First-principles data

compound	system	method	remark	E$_{rel}$ of the parent crystal (reference: bulk monoclinic P21/c) [meV per cation]
a free-standing (101) film of 12 cation layers cut from non-polar orthorhombic (Pbcn) ZrO2	indexed on a 5.0 × 5.6 × 5.2 Å cell, bare	LDA on r²SCAN+rVV10 geometries	not checked against measurements	198.1
free-standing (110) slab of tetragonal (P42/nmc) HfO$_2$ with 6 cation layers	indexed on a 3.6 × 3.6 × 5.2 Å cell, with 2 H2O taken up on each face per 26 Å² cell	one-shot HSE06 on r²SCAN+rVV10 orbitals and geometries	not checked against measurements	155.5
free-standing (100) slab of tetragonal (P42/nmc) Hf$_{0.5}$Zr$_{0.5}$O$_2$ with 4 cation layers	indexed on a 3.6 × 3.6 × 5.2 Å cell, Hf and Zr in alternate planes, bare	HSE06 on r²SCAN+rVV10 geometries	not checked against measurements	124.3